Simulation summary

When CuMgZn2 [I4/mmm] is calculated with DFT-r2SCAN, the ρ is 6.321 g/cc, the nearest-neighbor distance averaged over all atoms is 2.702 Å, the cell length a is 3.940 Å, the lattice parameter c is 7.398 Å and the avg. NN distance at the Cu site (12 neighbors) is 2.730 Å.

When NbTe2Br2 [P-1] is calculated with M06-HF, the calculated Eg (direct) is 6.008 eV.

We ran MACE-MPA-0 (machine-learned potential) on SrO3 [Aea2] (+4.5% shear strain between [100] and [010]) (remark: doubtful: it relaxed to a cell whose proportions differ from the given one's by over 8%) and found that its energy difference ΔE with respect to the unstrained lattice is 2.646 meV per atom and its shear stress component is 1.268 GPa.

When half-Heusler PdSnZr (+2% biaxial strain in the (111) plane, other dimensions held) is calculated with DFT-r2SCAN (remark: without LO-TO splitting), the top zone-centre optical mode is 185 1/cm.